Computed values

r²SCAN+U predicts that MoNaO5Si (C2/c) has a minimum silicon–oxygen bond distance d_min of 1.63 Å, a minimum molybdenum–oxygen bond distance d_min of 1.90 Å and a minimum sodium–oxygen bond distance d_min of 2.30 Å. r²SCAN+rVV10 gives AuAlS2 (Cmme) a minimum aluminum–sulfur bond distance d_min of 2.27 Å and a minimum gold–sulfur bond distance d_min of 2.30 Å. DFT-r2SCAN predicts that dimagnesium plumbide (Mg2Pb) (Pnma) has a minimum magnesium–lead bond distance d_min of 2.84 Å. DFT-r2SCAN predicts that HoMoB4 (Pbam) has a closest B–B contact distance of 1.76 Å, a minimum molybdenum–boron bond distance d_min of 2.36 Å and a minimum holmium–boron bond distance d_min of 2.66 Å. DFT-r2SCAN gives As2GaO7Rb (P-1) a minimum arsenic–oxygen bond distance d_min of 1.66 Å, a minimum gallium–oxygen bond distance d_min of 1.96 Å and a minimum rubidium–oxygen bond distance d_min of 2.86 Å. r²SCAN+rVV10 gives AlIPo (P21/c) a minimum aluminum–iodine bond distance d_min of 2.53 Å and a minimum aluminum–polonium bond distance d_min of 2.74 Å. r²SCAN+U predicts that Li5V7O12 (P1) has a minimum vanadium–oxygen bond distance d_min of 1.99 Å and a minimum lithium–oxygen bond distance d_min of 2.01 Å. r²SCAN+rVV10 gives BiK2PuSe4 (P2/m) a minimum plutonium–selenium bond distance d_min of 2.93 Å, a minimum bismuth–selenium bond distance d_min of 2.96 Å and a minimum potassium–selenium bond distance d_min of 3.27 Å. DFT-r2SCAN gives C2Fe2Y (I4/mmm) a minimum iron–carbon bond distance d_min of 1.91 Å and a minimum yttrium–carbon bond distance d_min of 2.87 Å. r²SCAN+rVV10 gives Se4Sn5Te (C2/m) a minimum tin–selenium bond distance d_min of 2.93 Å and a minimum tin–tellurium bond distance d_min of 3.11 Å. DFT-r2SCAN gives BeH3Na (P21/c) a minimum beryllium–hydrogen bond distance d_min of 1.40 Å and a minimum sodium–hydrogen bond distance d_min of 2.19 Å. DFT-r2SCAN gives AgAu4Sb (Cmmm) a closest Au–Au contact distance of 2.88 Å, a minimum silver–gold bond distance d_min of 2.91 Å and a minimum gold–antimony bond distance d_min of 2.92 Å.